DFT results

According to DFT-LDA, Ni2AuZn (I4/mmm) (remark: doubtful: the average over energy may be far from the value at the Fermi level itself, and can even change the other way) has a near-Fermi-level density of states (DOS, window half-width ≈ 0.2 eV) of 0.889 states/eV per atom.
At the SCAN level, Bi2NbSi2Zr (P4mm) ([001] axis strained by +2.4%, remaining dimensions unchanged) (remark: doubtful) shows a near-Fermi-level density of states (DOS, window half-width ≈ 0.2 eV) of 0.309 states/eV per atom.
According to GGA-PBEsol, AgIr7 (Fmm2) has a near-Fermi-level density of states (DOS, window half-width ≈ 0.2 eV) of 1.100 states/eV per atom.
According to HSE, CGeY2 (P6_3/mmc) has a near-Fermi-level density of states (DOS, window half-width ≈ 0.2 eV) of 0.164 states/eV per atom, a VRH shear modulus G of 61.19 GPa, a Hill-averaged Young's modulus of 149.3 GPa, an elastic modulus C11 of 168.2 GPa, an elastic modulus C12 of 55.75 GPa and an elastic modulus C13 of 38.49 GPa.